Simulation summary

zinc-blende CdTe (F-43m), Au on Cd's site, net spin 1 μB at charge 0 and 0 μB at charge -1; DD-r2SCAN (remark: such values missed their lab check); relaxation energy (charge 0, from the geometry of charge -1) 0.13 eV; Huang Rhys factor (charge 0, from the geometry of charge -1) 15; effective phonon energy (charge 0, along the 0/-1 configuration coordinate) 7 meV; relaxation energy (charge -1, from the geometry of charge 0) 0.15 eV; Huang Rhys factor (charge -1, from the geometry of charge 0) 17; effective phonon energy (charge -1, along the 0/-1 configuration coordinate) 8 meV
Ge(111) with one H on each top Ge atom, etch step (*Ge)GeH2Cl + H(g) → *Ge• + GeH3Cl(g) (H• breaking the last Ge-Ge back bond), 1.25 nm² surface cell; transition-state theory on HSE06-D3(BJ)//r2SCAN+rVV10 with a CCSD(T) cluster correction (remark: this method missed its lab check on barriers; semilocal DFT tends to lower or remove radicals' barriers); log10 of the rate of crossing the barrier in s⁻¹ (from the gas at 1 Torr, per free site, 25 °C) -0.1; log10 of the rate of crossing the barrier in s⁻¹ (from the gas at 1 Torr, per free site, 250 °C) 2.2; log10 of the rate of crossing the barrier in s⁻¹ (from the gas at 1 Torr, per free site, 600 °C) 3.4
pre-reaction complex of the gas-phase oxidative addition Rh(acac)(CO) + H2S → RhH(acac)(SH)(CO), singlet; acac: acetylacetonate; ωB97M-V//ωB97X-D3(BJ) (remark: not checked against measurements); enthalpy at 298 K relative to the separated reactants -131.0 kJ/mol
substrate-free HfO2 film with a thickness of 6 cation layers, cut parallel to the (010) plane of the polar Pca21 crystal, polar axis [001], H2O-covered surfaces (4 H2O/26 Å² each); HSE06 on r2SCAN+rVV10 geometries (remark: not checked against measurements; the bare film is only metastable; some molecules are loosely bound and turn easily; sensitive to the arrangement of H); change in ionisation energy from the bare film (from the bulk band edge, mean of both faces) 0.08 eV
gaseous chlorodimethylaluminium (AlMe2Cl), C atom (bonded to 3 H and Al; one of 2 alike), molecule in isolation; CCSD(T) with a fixed core hole on r2SCAN+rVV10 geometries (remark: its lab check passed, but lacked some of these elements); core-level C 1s binding-energy shift (relative to C bonded to 4 H in gaseous CH4) -0.98 eV
cubic zinc(II) sulfide, S on the Zn site (S_Zn), μ_tot(q = +1) = 1 μB, μ_tot(q = 0) = 0 μB; r2SCAN + one-dimensional multiphonon theory with HSE06 coupling (remark: the carrier changes its orbital on the way; one vibration describes it poorly; from an extrapolated curve; such values missed their lab check badly, and real capture can be far faster); direct multiphonon capture cross-section at 300 K (hole capture at charge 0) 6.1e-15 cm²
amorphous InGaO_x (In/Ga = 1/2), O atom (bonded to 2 In and 2 Ga; 2.79 Å from the defect) at interstitial H (charge -1; as H on metal; nearest metals In at 1.8 Å, In at 1.9 Å, Ga at 2.6 Å, Ga at 3.0 Å and Ga at 3.1 Å); HSE06 on r2SCAN geometries (remark: such values missed their lab check; a learned potential made the glass; usually not the lowest form at this charge; includes a lasting rearrangement of the glass); quadrupole coupling C_Q of ¹⁷O -3.04 MHz
an O vacancy in amorphous In-Zn oxide (In:Zn = 1:2); r2SCAN + transition-state theory (remark: a learned potential made the glass; not checked against measurements); standard deviation over samples of the activation energy of the defect's diffusivity (charge +2, 100 to 400 °C) 0.19 eV
the gas-phase reaction WOF4(PH3) → WOF4 + PH3; a collision-limit estimate on ωB97M-V//PBE0-D3(BJ) (remark: not checked against measurements); log10 of an upper bound on the high-pressure rate constant in s⁻¹ (200 °C) 12.2; log10 of an upper bound on the high-pressure rate constant in s⁻¹ (300 °C) 12.9
β-ZrF4(100), ligand transfer F* + TiCl4 → Cl* + TiFCl3, which hands Cl to a top Zr atom (originally bonded to 6 F; already with 2 Cl in place of as many F), 1.54 nm² cell; r2SCAN+rVV10 (remark: this method missed its lab check on barriers; a higher saddle may lie on the way; other bonds change too; the barrier may be largely the molecule's release from another site; the saddle may be that of another motion); activation barrier (from the adsorbed state) 0.36 eV; transition-state energy (relative to the separated reactants) -0.49 eV; reverse barrier (from an intermediate) 0.45 eV; overall barrier (largest rise from any state to a later one, desorption included) 1.15 eV
cyclo-CH2CHCHCH2CHCHCHCH adsorbed on Rh(100); detailed balance with unit sticking on RPBE//rev-vdW-DF2 (remark: the same calculation in rev-vdW-DF2 missed its lab check on binding energies); log10 of the desorption rate constant in s⁻¹ (200 °C) 2.3; log10 of the desorption rate constant in s⁻¹ (300 °C) 5.2; log10 of the desorption rate constant in s⁻¹ (400 °C) 7.2
RhSi (Pnma), Ar migration by the interstitial mechanism, at rest Ar takes a site of Si and pushes that atom out, in the fastest direction, along [010]; r2SCAN+rVV10 + harmonic transition-state theory on rescaled r2SCAN geometries and vibrations (remark: not checked against measurements; the small cell strains the interstitial, raising its energy; the small cell strains the saddle, raising its energy; one saddle of the network is mostly a move of host atoms, with an assumed prefactor; a lower path may have been missed; most of the impurity would be trapped at vacancies, so a measured diffusivity would be lower); log10 of the diffusivity in m²/s (100 °C) -27.7; log10 of the diffusivity in m²/s (400 °C) -18.4; log10 of the diffusivity in m²/s (800 °C) -14.1; activation energy of diffusion (Arrhenius slope at 400 °C) 1.54 eV; log10 of the diffusion prefactor D0 in m²/s (400 °C) -6.8
hexagonal Al3Ir (P63/mmc), substrate-free layer, 1.16 nm thick, parallel to the (0001) plane, 9-layer slab, Al-terminated on both sides, surface layer 1.32 Å above the next Al/Ir layer before relaxation; PBEsol on rescaled r2SCAN geometries; density of states at the Fermi level 0.232 states/(eV atom)
reaction Zr(CH3)* + H* → Zr* + CH4* on Al-terminated D023-ZrAl3(110); rev-vdW-DF2 (remark: this method puts whole depositions too far uphill); reaction energy (each species adsorbed separately) 0.23 eV
4H-SiC (P63mc), Mg on Si's site next to Si on C's site, on the hexagonal site of Si and the quasi-cubic site of C, net spin 2 μB at charge +2 and 1 μB at charge +1, in a metastable form at charge +2; HISS (remark: it has rearranged away from the named sites; one charge is never the lowest (negative U)); mass-weighted displacement ΔQ between the charge states (+2/+1) 2.54 amu^½ Å; largest displacement of an atom between the charge states (+2/+1) 0.35 Å
a C dangling bond (backed by three Si, a C adatom over a second-layer C) near the interface of SiO2 on the polar faces of 4H-SiC, 0.5 Å into the amorphous SiO2 from interface 1, the Si face, (0001), of 4H-SiC against SiO2, total charge +1, reaction: among the atoms of C-H + H on an anion, a step that breaks C-H and C-H and forms C-C, Si-C and H-H; r2SCAN + harmonic transition-state theory (remark: one path at one site in one model; a more direct path may be much lower; more than one step, with one saddle converged; only H's modes are counted, with one too many at the saddle; no tunnelling; the same calculation in HSE06 missed its lab check); kinetic isotope effect on the forward rate, hydrogen over deuterium (at 125 °C) 4.2; kinetic isotope effect on the forward rate, hydrogen over deuterium (at 400 °C) 2.0; kinetic isotope effect on the reverse rate, hydrogen over deuterium (at 125 °C) 1.3; kinetic isotope effect on the reverse rate, hydrogen over deuterium (at 400 °C) 1.3
otherwise H-passivated Ge(001)-2×1 surface, reaction NH3(g) → NH2* + H* (dissociative adsorption; NH2 goes to the Ge atom and H to the Sn atom) at the two atoms of one dimer (bare Ge and bare Sn), 2.56 nm² surface cell; rev-vdW-DF2//r2SCAN+rVV10 (remark: not checked against measurements); adsorption energy before reaction (negative if bound) -0.98 eV; reaction energy (from the separated reactants to the product) -0.37 eV
hexagonal La2O3 (P-3m1), Al on La's site next to Ge on La's site, charge 0, spin 1/2, about C1 symmetry, nucleus: Al with 4 O at 1.77 to 1.86 Å, part of the defect, 3.21 Å from the atom with the most spin; DD-PBE0 on HSE06 geometries (remark: this charge is never the stable one); quadrupole coupling eQVzz/h of ²⁷Al 11.0 MHz; net spin on the atom (in its Voronoi cell) 0.005 electrons
Si monovacancy near the interface between Si3N4 and Si(001), Δz = 5.4 Å into Si from interface 1, site with coordination 4 (all Si); HSE06 (remark: one site in one model; this method missed its lab check); isotropic Si-29 hyperfine coupling of the atom with the most spin (charge state +1) -98.3 MHz
gas-phase protolysis WH2Cp2 + CH3CH(CH3)OH → WH(CH3CH(CH3)O)Cp2 + H2; PBE0-D3(BJ)//ωB97X-D3(BJ) (remark: the same calculation in ωB97M-V missed its lab check on transition metals' reaction enthalpies); reaction enthalpy at 298 K 22.6 kJ/mol
La2Si2O7 in non-crystalline form, reaction Si-O + H2 → Si-H + H-O of one molecule with one Si-O bond, reaction at Si in 4-fold O coordination, cleaving a representative 1.63 Å bond to O that is linked to 1 Si and 2 La at 103° and 134° to the cleaved bond; r2SCAN+rVV10 (remark: barely checked against measurements; a learned potential made the glass; other bonds change too; probably about 0.2 eV too low, to judge by coupled cluster on molecules; the search is unsure in glasses with a metal; the highest of 2 saddles; includes the molecule's move from another atom, where it may react more easily); activation barrier (from the molecule's lowest state beside the bond) 2.17 eV
amorphous In-Ga-Zn-O (In:Ga:Zn = 3:1:2), Ga atom (bonded to 4 O; 2.72 Å from the defect) at interstitial H (charge -1; as H on metal; nearest metals In at 1.8 Å, Zn at 2.0 Å, Ga at 2.7 Å, In at 2.8 Å and Zn at 2.9 Å); HSE06 on r2SCAN geometries (remark: such values missed their lab check; a learned potential made the glass; usually not the lowest form at this charge; includes a lasting rearrangement of the glass); quadrupole coupling C_Q of ⁷¹Ga 18.2 MHz
tetragonal diplatinum silicide (I4/mmm), freestanding [100]-oriented nanowire, 0.77 nm in diameter,, modeled as a periodic Pt8Si4 cell of 12 atoms; r2SCAN; mean change in bond length on relaxing from the ideal cut -2.3 %; largest distance between nuclei across the wire 6.3 Å
CHCCHCHCHO* → CHCCHCHCO* + H* on Pt(111); rev-vdW-DF2 (remark: not checked against measurements); reaction energy (each species adsorbed separately) -0.72 eV
[Zn(C4H13N3)(H2O)3]²⁺ in aqueous solution, octahedral, singlet, ligand bound by 3 amine N; ligand, in any protonation state: diethylenetriamine; B3LYP-D4/C-PCM with no outer waters; shortest bond length from Zn to the ligand's amine N 2.130 Å; longest bond length from Zn to the ligand's amine N 2.159 Å; shortest bond length from Zn to water 2.165 Å; longest bond length from Zn to water 2.302 Å
bare TiN (100) substrate, C atom (in C4H12HfN2; bonded to 3 H and N; C-N 1.44 Å) of the adsorbed product of the step Hf(NMe2)3* → Hf(NMe2)2* + NMe2* (earlier: Hf(NMe2)4 dissociates at its bond to NMe2), coverage 0.86 × 10¹⁴ cm⁻²; RPBE ΔSCF on r2SCAN+rVV10 geometries (remark: its lab check passed, but had no case like this; the program warned about the relaxation's electronic state; the product may have lower forms; the hole is probably overscreened in this small cell); core-level C 1s binding energy (from the Fermi level, calibrated to one measured line) 286.33 eV
copper (Fm-3m), ordered alloy with Ti substituting for 1 of 16 Cu atoms, neutral Cu15Ti cell of space group Im-3m, uniaxial tension along [110], other stress components relaxed; r2SCAN (remark: not checked against measurements; earlier instabilities weren't tested); ideal tensile strength (first peak of the true stress) 4.46 GPa; engineering tensile strain at the peak stress 6.2 %; change in the ideal tensile strength from the pure host's -17.9 %
diffusion of the pair of substitutional B and a vacancy on Si sites along the (103)[010] symmetric tilt grain boundary in C11b MoSi2; r2SCAN (remark: not checked against measurements); migration barrier (along [010]) 1.27 eV; migration barrier (along [-301]) 2.44 eV; migration barrier in the easiest direction minus the bulk's 0.66 eV; migration barrier in the easiest direction minus the bulk's, plus the segregation energy -1.61 eV
monoclinic Hf0.5Zr0.5O2, space group P21/c, with Sc on 12.5% and W on 6.25% of cation sites, σ = 0, single SQS configuration, Hf13Zr13Sc4W2O64; r2SCAN+rVV10; mean static permittivity (at fixed strain) 19.5; lowest principal static permittivity (at fixed strain) 15.7; middle principal static permittivity (at fixed strain) 20.4; highest principal static permittivity (at fixed strain) 22.4
beryllium-doped c-BN (F-43m) (Be on 6.25% of B sites, 5.3×10²¹ Be atoms per cm³), periodically doped with neutral impurities, r2SCAN cell parameters from before doping, excluding SOC; TASK on r2SCAN geometries (remark: the same calculation in HSE06 missed its lab check); optical effective mass of the holes 0.774 m_e; unscreened plasma energy 3.08 eV
a single Re adatom on monolayer MoTe2, unreacted with the surface; PBEsol (remark: the same calculation in r2SCAN+rVV10 missed its lab check; an atom lies within the surface); binding energy against the free atom (positive if bound) 5.28 eV
orthorhombic nickel monosilicide (Pnma), random distribution of Pd on the Ni sublattice, 6% of Ni sites, equivalent to 3.1 per 100 total lattice sites; r2SCAN on PBEsol geometries; density of states at the Fermi level 0.26 states/(eV atom)